Calculated properties

Within dielectric-dependent PBE0, Hf0.6Si0.4O2 on a GaSb substrate (remark: a learned potential made the glass; this method failed its lab check) is found to have a calculated insulator band gap of 7.372 eV. Zr0.6Al0.4O1.8 on a 1L MoS2 substrate was studied in dielectric-dependent PBE0 (remark: a learned potential made the glass; this method failed its lab check), where its calculated insulator band gap equals 6.080 eV. Within dielectric-dependent PBE0, B0.6Hf0.4O1.46N0.16 on a Si substrate (remark: a learned potential made the glass; this method failed its lab check) is found to have a calculated insulator band gap of 6.747 eV. Al0.8Ta0.2O1.7 on a 4H-SiC substrate was studied in dielectric-dependent PBE0 (remark: a learned potential made the glass), where its calculated insulator band gap equals 7.095 eV. Within dielectric-dependent PBE0, Sr0.8Al0.2O0.67N0.29 on a GaAs substrate (remark: a learned potential made the glass; this method failed its lab check) is found to have a calculated insulator band gap of 2.841 eV. Al0.5B0.5O0.33N0.78 on a 4H-SiC substrate was studied in dielectric-dependent PBE0 (remark: a learned potential made the glass), where its calculated insulator band gap equals 5.270 eV. AlNdO3 on a 4H-SiC substrate was studied in dielectric-dependent PBE0 (remark: a learned potential made the glass; 4f levels left out), where its calculated insulator band gap equals 6.086 eV. Al0.5Y0.5O1.09N0.27 on a GaN substrate was studied in dielectric-dependent PBE0 (remark: a learned potential made the glass), where its calculated insulator band gap equals 4.893 eV. Within dielectric-dependent PBE0, Sr0.6Hf0.4O1.4 on a 4H-SiC substrate (remark: a learned potential made the glass) is found to have a calculated insulator band gap of 5.570 eV. Within dielectric-dependent PBE0, Sc2Zn2O5 on a GaN substrate (remark: a learned potential made the glass) is found to have a calculated insulator band gap of 4.648 eV. Within dielectric-dependent PBE0, Sc0.9Al0.1O1.5 on a 1L MoS2 substrate (remark: a learned potential made the glass; this method failed its lab check) is found to have a calculated insulator band gap of 5.960 eV. Within dielectric-dependent PBE0, Sc2Zr2O7 on a GaN substrate (remark: a learned potential made the glass) is found to have a calculated insulator band gap of 5.796 eV. Sr0.8Hf0.2O1.2 on an InGaP2 substrate was studied in dielectric-dependent PBE0 (remark: a learned potential made the glass; this method failed its lab check), where its calculated insulator band gap equals 4.817 eV. Within dielectric-dependent PBE0, Ga2O3 on a GaP substrate (remark: a learned potential made the glass; this method failed its lab check) is found to have a calculated insulator band gap of 4.686 eV. Within dielectric-dependent PBE0, HfO2 on a 1L MoS2 substrate (remark: a learned potential made the glass; this method failed its lab check) is found to have a calculated insulator band gap of 6.232 eV. Within dielectric-dependent PBE0, TaYO4 on a Si substrate (remark: a learned potential made the glass; this method failed its lab check) is found to have a calculated insulator band gap of 5.928 eV. Within dielectric-dependent PBE0, B0.8Hf0.2O1.37N0.15 on a 1L WSe2 substrate (remark: a learned potential made the glass; this method failed its lab check) is found to have a calculated insulator band gap of 7.993 eV. BO1.09N0.27 on a 4H-SiC substrate was studied in dielectric-dependent PBE0 (remark: a learned potential made the glass), where its calculated insulator band gap equals 8.368 eV. Mg0.7Al0.3O0.99N0.11 on a 4H-SiC substrate was studied in dielectric-dependent PBE0 (remark: a learned potential made the glass), where its calculated insulator band gap equals 5.168 eV. Within dielectric-dependent PBE0, Tb0.6Sc0.4O1.5 on a 4H-SiC substrate (remark: a learned potential made the glass; 4f levels left out) is found to have a calculated insulator band gap of 5.679 eV. Within dielectric-dependent PBE0, BaTiO3 on an InP substrate (remark: a learned potential made the glass; this method failed its lab check) is found to have a calculated insulator band gap of 5.889 eV. P0.9Sc0.1O2.4 on a 4H-SiC substrate was studied in dielectric-dependent PBE0 (remark: a learned potential made the glass), where its calculated insulator band gap equals 9.117 eV. Within dielectric-dependent PBE0, Ti0.6P0.4O2.2 on a GaN substrate (remark: a learned potential made the glass) is found to have a calculated insulator band gap of 5.918 eV. Within dielectric-dependent PBE0, Mg0.7La0.3O1.15 on a GaN substrate (remark: a learned potential made the glass) is found to have a calculated insulator band gap of 5.375 eV.